Calculated properties

r²SCAN gives Mg6InGa in P4/mmm an interband ε2 at 3 eV of 7.1 and an interband ε2 at 5 eV of 1.1. r²SCAN predicts that intermetallic Y2IrCu in P21/m has an interband ε2 at 0.5 eV of 58, an interband ε2 at 0.75 eV of 34, an interband ε2 at 1 eV of 32, an interband ε2 at 1.25 eV of 27, an interband ε2 at 1.5 eV of 21 and an interband ε2 at 2 eV of 16. r²SCAN predicts that ScVB3 (scandium vanadium boride) in Cmcm has an interband ε2 at 3 eV of 16 and an interband ε2 at 5 eV of 7.9. r²SCAN gives zirconium diantimonide in I4/mcm an interband ε2 at 3 eV of 20 and an interband ε2 at 5 eV of 12. r²SCAN predicts that DyNi2Si2 (dysprosium nickel silicide) in I4/mmm has an interband ε2 at 3 eV of 9.8 and an interband ε2 at 5 eV of 7.9. r²SCAN predicts that Mg2Al3 in R-3m has an interband ε2 at 0.5 eV of 161, an interband ε2 at 0.75 eV of 124, an interband ε2 at 1 eV of 80, an interband ε2 at 1.25 eV of 46, an interband ε2 at 1.5 eV of 30 and an interband ε2 at 2 eV of 18. r²SCAN gives intermetallic Mg3Ag4In in P4/mmm an interband ε2 at 0.5 eV of 41, an interband ε2 at 0.75 eV of 25, an interband ε2 at 1 eV of 9.1, an interband ε2 at 1.25 eV of 6.1, an interband ε2 at 1.5 eV of 7.8 and an interband ε2 at 2 eV of 27. r²SCAN gives intermetallic Zn3Ga2Al3 in Cmcm an interband ε2 at 3 eV of 9.8 and an interband ε2 at 5 eV of 1.8. r²SCAN gives FeRh2Pt in Pmm2 an interband ε2 at 0.5 eV of 125, an interband ε2 at 0.75 eV of 84, an interband ε2 at 1 eV of 66, an interband ε2 at 1.25 eV of 65, an interband ε2 at 1.5 eV of 57 and an interband ε2 at 2 eV of 37. r²SCAN gives intermetallic TiCu8Zn2 in C2/m an interband ε2 at 0.5 eV of 74, an interband ε2 at 0.75 eV of 52, an interband ε2 at 1 eV of 48, an interband ε2 at 1.25 eV of 45, an interband ε2 at 1.5 eV of 40 and an interband ε2 at 2 eV of 32. r²SCAN predicts that Y3MgPt8 in R3m has an interband ε2 at 3 eV of 12 and an interband ε2 at 5 eV of 6.2. r²SCAN gives Sc6Zn2CO in Fm-3m an interband ε2 at 3 eV of 9.4 and an interband ε2 at 5 eV of 7.4. r²SCAN gives La3Ag3Ga8 in Immm an interband ε2 at 0.5 eV of 49, an interband ε2 at 0.75 eV of 50, an interband ε2 at 1 eV of 37, an interband ε2 at 1.25 eV of 34, an interband ε2 at 1.5 eV of 38 and an interband ε2 at 2 eV of 28. r²SCAN gives Rb2Au2Sn in C2/c an interband ε2 at 0.5 eV of 27, an interband ε2 at 0.75 eV of 32, an interband ε2 at 1 eV of 25, an interband ε2 at 1.25 eV of 21, an interband ε2 at 1.5 eV of 15 and an interband ε2 at 2 eV of 13. r²SCAN gives intermetallic NbRhIrZn in F-43m an interband ε2 at 3 eV of 33 and an interband ε2 at 5 eV of 12. r²SCAN gives CaRu4Si2 (calcium ruthenium silicide) in Cmmm an interband ε2 at 3 eV of 25 and an interband ε2 at 5 eV of 7.4. r²SCAN predicts that intermetallic Y2ScCu6 in P6/mmm has an interband ε2 at 0.5 eV of 75, an interband ε2 at 0.75 eV of 61, an interband ε2 at 1 eV of 39, an interband ε2 at 1.25 eV of 26, an interband ε2 at 1.5 eV of 18 and an interband ε2 at 2 eV of 7.3. r²SCAN gives Ca4Rh3H12 (calcium rhodium hydride) in Im-3m an interband ε2 at 3 eV of 0.71 and an interband ε2 at 5 eV of 4.3. r²SCAN predicts that zirconium disilicide in Pnma has an interband ε2 at 0.5 eV of 52, an interband ε2 at 0.75 eV of 44, an interband ε2 at 1 eV of 38, an interband ε2 at 1.25 eV of 33, an interband ε2 at 1.5 eV of 29 and an interband ε2 at 2 eV of 23. r²SCAN predicts that Ba2NiPd3Sb4 (barium nickel palladium antimonide) in P-4m2 has an interband ε2 at 3 eV of 7.6 and an interband ε2 at 5 eV of 8.4. r²SCAN gives TiCo4Ge6 (titanium cobalt germanide) in I-42m an interband ε2 at 3 eV of 18 and an interband ε2 at 5 eV of 15. r²SCAN gives Sc3ZnN in Imma an interband ε2 at 0.5 eV of 25, an interband ε2 at 0.75 eV of 20, an interband ε2 at 1 eV of 21, an interband ε2 at 1.25 eV of 20, an interband ε2 at 1.5 eV of 20 and an interband ε2 at 2 eV of 16. r²SCAN predicts that La3Si4 in Immm has an interband ε2 at 3 eV of 15 and an interband ε2 at 5 eV of 8.7. r²SCAN gives intermetallic TiMnNiAl in F-43m an interband ε2 at 3 eV of 31 and an interband ε2 at 5 eV of 7.5. r²SCAN gives intermetallic Ca2Ni3 in Cmce an interband ε2 at 3 eV of 10 and an interband ε2 at 5 eV of 4.9. r²SCAN gives intermetallic Y2Ni4Sn3 in Cmce an interband ε2 at 3 eV of 12 and an interband ε2 at 5 eV of 9.3. r²SCAN predicts that LaCuIn4 in Cmcm has an interband ε2 at 3 eV of 14 and an interband ε2 at 5 eV of 5.9. r²SCAN predicts that intermetallic Sc2CoNi3 in R-3m has an interband ε2 at 0.5 eV of 84, an interband ε2 at 0.75 eV of 71, an interband ε2 at 1 eV of 44, an interband ε2 at 1.25 eV of 35, an interband ε2 at 1.5 eV of 37 and an interband ε2 at 2 eV of 24. r²SCAN gives SrCa2YRh in P4/mmm an interband ε2 at 3 eV of 6.4 and an interband ε2 at 5 eV of 2.0. r²SCAN gives Rh2PdSb (rhodium palladium antimonide) in P4/mmm an interband ε2 at 3 eV of 17 and an interband ε2 at 5 eV of 7.6. r²SCAN predicts that intermetallic MgAu12In3 in P4/mmm has an interband ε2 at 0.5 eV of 54, an interband ε2 at 0.75 eV of 15, an interband ε2 at 1 eV of 7.8, an interband ε2 at 1.25 eV of 9.4, an interband ε2 at 1.5 eV of 9.7 and an interband ε2 at 2 eV of 9.4. r²SCAN gives Ba2Pd2Pt in Immm an interband ε2 at 3 eV of 12 and an interband ε2 at 5 eV of 5.7.